Calculated properties

- COOH on Co/Si-terminated CoSi<sub>2</sub>(110): rev-vdW-DF2 shortest O–Si bond length between adsorbate and surface 1.80 Å, shortest C–Co bond length between adsorbate and surface 1.86 Å, shortest C–Si bond length between adsorbate and surface 2.37 Å, d<sub>max</sub>(O-C) within the adsorbate 1.33 Å, O–H bond length in the adsorbate 0.98 Å
- EtCOOH adsorbed on bare NiSi(010), in the setting Pnma, whose b is the shortest axis, molecularly adsorbed at 0.89 per nm²: rev-vdW-DF2 (remark: the thin slab distorts; the surface is metastable, as it has a lower form; at best metastable, as a reacted form is lower in r2SCAN+rVV10; a bond of the surface opens) shortest bond from adsorbate O to surface Si 1.71 Å
- O<sub>2</sub> adsorbed on the Si-terminated (10-11) surface of hexagonal MoSi<sub>2</sub>: rev-vdW-DF2 shortest O–Si bond length between adsorbate and surface 1.69 Å, intramolecular O–O bond length of the adsorbed species 1.52 Å
- butanal adsorbed on amorphous Si3N4 with 4.3 NH2 and 4.3 NH per nm², molecularly adsorbed at 0.86 per nm²: r2SCAN+rVV10 (remark: one small patch, and a learned potential made the glass; the surface is metastable, as it has a lower form; at best metastable, as a reacted form is lower in r2SCAN+rVV10) shortest bond from adsorbate O to surface Si 1.76 Å, shortest bond from adsorbate C to surface N 1.53 Å, largest adsorption-induced change in C-O bond length 0.186 Å, largest change in d(C–C) from the free to the adsorbed molecule 0.019 Å, largest adsorption-induced change in C-H bond length -0.015 Å
- 2,2,6,6-tetramethyl-3,5-heptanedione (enol) adsorbed on dried amorphous SiO2, with strained, exposed Si and 1.4 free OH per nm², molecularly adsorbed at 0.34 per nm²: r2SCAN+rVV10 (remark: one small patch, and a learned potential made the glass; the surface is metastable, as it has a lower form) shortest bond from adsorbate O to surface Si 1.71 Å, shortest H-bond length, O-H···O, measured from the adsorbate's H to the acceptor O 1.56 Å, largest adsorption-induced change in C-O bond length 0.042 Å, largest change in d(C–C) from the free to the adsorbed molecule -0.039 Å, largest adsorption-induced change in O-H bond length -0.011 Å